Computed values

Q: What does a dielectric-dependent hybrid+SOC give for the interface of NaTaO3 with CaTiO3 on a (001) CaTiO3 substrate (remark: this method failed a lab check: barrier for electrons)?
A: The conduction band offset (CaTiO3 relative to NaTaO3) is -0.121 eV.

Task: estimate the r2SCAN+rVV10 result for a BaGeF6(10-10) [R-3m]/HfZrO4(001) [P21] [ferroelectric hafnia (100)] junction.
Answer: ideal work of separation 0.653 J/m^2, minimum interfacial distance 2.30 Å and interface dipole potential step ΔV -0.688 eV

Q: What does r2SCAN+rVV10 give for a ZnF2(101) [P42/mnm]/CaGeN2(101) [I-42d] junction?
A: The ideal work of separation is 1.54 J/m^2, the minimum interfacial distance is 1.89 Å and the interface dipole potential step ΔV is 1.84 eV.

Q: What does r2SCAN+rVV10 give for Fm-3m SrF2(110) on Aea2 Si2CN4(100)?
A: The ideal work of separation is 0.985 J/m^2, the minimum interfacial distance is 1.64 Å and the interface dipole potential step ΔV is -1.69 eV.

Q: What does r2SCAN+rVV10 give for a Co(100) [Fm-3m]/Ni2Si(001) [Pnma] junction?
A: The ideal work of separation is 4.09 J/m^2, the minimum interfacial distance is 2.33 Å and the contact potential is -0.0817 eV.

Q: What does r2SCAN+rVV10 give for a Li2O(111) [Fm-3m]/BaMg2Bi2(0001) [P-3m1] junction?
A: The ideal work of separation is 0.614 J/m^2, the minimum interfacial distance is 2.03 Å and the interface dipole potential step ΔV is -1.83 eV.

Q: What does r2SCAN+rVV10 with HSE06 band edges give for CaF2(110) [Fm-3m] on top of Ca3WO6(001) [P21/c]?
A: The valence band offset (CaF2 relative to Ca3WO6) is -2.88 eV and the conduction band offset (CaF2 relative to Ca3WO6) is 1.99 eV.

Task: estimate the r2SCAN+rVV10 with HSE06 band edges result for LiBr(100) [Fm-3m] on top of InGaP2(112) [P-4m2] [zincblende (110)], fit 3.
Answer: valence band offset (LiBr relative to InGaP2) -2.12 eV and conduction band offset (LiBr relative to InGaP2) 2.24 eV

Q: What does r2SCAN+rVV10 with HSE06 band edges give for single-layer SnSe supported on Bi(01-12) (remark: this method failed a lab check: a barrier's change between two contacts, against spectra)?
A: The Schottky barrier height for electrons is 0.806 eV and the Schottky barrier height for holes is 0.739 eV.

Q: What does r2SCAN+rVV10 with HSE06 band edges give for a TaO2(100) [P42/mnm] contact on AlSb(111)A [F-43m], fit 2 (remark: this method failed a lab check: a barrier's change between two metals on one substrate)?
A: The Schottky barrier height for electrons is 0.973 eV and the Schottky barrier height for holes is 0.581 eV.

Q: What does r2SCAN+rVV10 give for Fm-3m CdO(100) on P3121 GaPO4(10-12)?
A: The ideal work of separation is 1.30 J/m^2, the minimum interfacial distance is 1.85 Å and the interface dipole potential step ΔV is -3.82 eV.

Task: estimate the HSE06+SOC result for the interface of InAs with In0.75Al0.25As0.25P0.75 on a (001) InP substrate.
Answer: conduction band offset (In0.75Al0.25As0.25P0.75 relative to InAs) 0.682 eV, valence band offset (InAs relative to In0.75Al0.25As0.25P0.75) 0.552 eV, calculated band gap Eg of InAs 0.319 eV and calculated band gap Eg of In0.75Al0.25As0.25P0.75 1.55 eV

Q: What does HSE06 with r2SCAN's spin-orbit shift give for a vertical WSeS/MoS2 heterostructure of monolayers?
A: The calculated band gap Eg of MoS2 is 2.07 eV and the calculated band gap Eg of WSeS is 1.90 eV.

Q: What does r2SCAN give for orthorhombic TlCuTiTe3 (Cmcm) (remark: the magnetic order is undecided)?
A: The largest atom-resolved magnetic moment is 0.21 Bohr magnetons, the μ_0M_s is 0.00 T, the magnitude of the spin polarization at the Fermi level is 0.00 % and the ferromagnetic stabilization energy relative to the lowest competing magnetic order is -3 meV per magnetic atom.

Q: What does r2SCAN+rVV10 give for Fm-3m TiN(100) on C2/m Ga4GeO8(001), fit 2?
A: The minimum interfacial distance is 2.07 Å and the interface dipole potential step ΔV is -1.88 eV.

Q: What does HSE06+SOC give for the interface of Ge with Zn0.4375Cd0.5625S on a (110) Ge substrate (remark: this method failed a lab check: barrier for electrons)?
A: The conduction band offset (Zn0.4375Cd0.5625S relative to Ge) is -0.266 eV.

Q: What does r2SCAN+rVV10 give for a ZrAl3(001) [I4/mmm]/CaS(100) [Fm-3m] junction (remark: this method failed a lab check: work of separation)?
A: The ideal work of separation is 1.51 J/m^2.

Task: estimate the r2SCAN result for the tetragonal Hf2SiB(112) surface (I41md).
Answer: E_surf 2.09 J/m^2

Q: What does r2SCAN+rVV10 give for K(110) on TaN(10−11) (ε-TaN structure)?
A: The ideal work of separation is 1.02 J/m^2, the work of adhesion (capped at twice the metal surface energy) is 0.265 J/m^2, the Young's contact angle is 0 degrees and the film–substrate separation is 2.15 Å.

Q: What does r2SCAN+rVV10 with HSE06 band edges give for a TiSi(110) [Pnma] contact on BaSnO3(110) [Pm-3m] (remark: this method failed a lab check: a barrier's change between two metals on one substrate)?
A: The Schottky barrier height for electrons is -0.443 eV and the Schottky barrier height for holes is 3.03 eV.

Task: estimate the r2SCAN+rVV10 result for an Ag3Sn(100) [Pmmn]/AlGaN2(110) [Pmc21] [wurtzite (10-10)] junction, fit 2.
Answer: minimum interfacial distance 2.19 Å and interface dipole potential step ΔV 0.148 eV

Task: estimate the r2SCAN+rVV10 result for a vertical GeSe/WSi2N4 heterostructure of monolayers.
Answer: binding energy Eb 19.1 meV Å⁻², interfacial distance 3.32 Å and potential step due to the interface dipole 0.209 eV

Task: estimate the PBEsol result for Sc3Hf3BeGe2 (P-62m).
Answer: heat of formation -0.43 eV per atom

Task: estimate the r2SCAN result for Th2Hf2Cu2O (I4/mmm).
Answer: D_calc 11.42 g/cm3, decomposition energy ΔEd (compound minus competing phases) 176 meV per atom, E_coh per atom 5.86 eV per atom and Fermi-level density of states 0.68 per eV per atom

Task: estimate the r2SCAN+rVV10 result for a Ti5Se4(100) [I4/m]/AlGaN2(010) [Pmc21] [wurtzite (10-10)] junction (remark: this method failed a lab check: work of separation).
Answer: ideal work of separation 0.779 J/m^2

Task: estimate the r2SCAN result for orthorhombic YBiHf2O8 (Fmm2).
Answer: heat of formation -2.96 eV per atom

Task: estimate the DD-r2SCANH with spin-orbit coupling result for tetragonal Na2ZnSiS4 (I-4).
Answer: Eg^dir − Eg (DD-r2SCANH) 0.00 eV

Task: estimate the r2SCAN+rVV10 with HSE06 band edges result for CdBr2(0001) [P63mc] [4H polytype] on top of K2PtCl4(100) [P4/mmm].
Answer: valence band offset (CdBr2 relative to K2PtCl4) -2.62 eV and conduction band offset (CdBr2 relative to K2PtCl4) -1.81 eV

Q: What does r2SCAN give for Sc5Fe2Bi (P4/mmm)?
A: The bulk modulus is 70 GPa.

Task: estimate the r2SCAN+rVV10 with HSE06 band edges result for P-3m1 La2O2S(0001) on P63/mmc Sc2O2S(0001), fit 2.
Answer: valence band offset (La2O2S relative to Sc2O2S) -0.670 eV and conduction band offset (La2O2S relative to Sc2O2S) 0.169 eV

Q: What does r2SCAN give for hexagonal Ta2CoB3 (P6/mmm)?
A: The G is 186 GPa and the E is 463 GPa.

Q: What does r2SCAN+rVV10 give for a NaCl(110) [Fm-3m]/KPrO2(10-14) [R-3m] junction?
A: The ideal work of separation is 0.408 J/m^2, the minimum interfacial distance is 2.41 Å and the interface dipole potential step ΔV is 1.18 eV.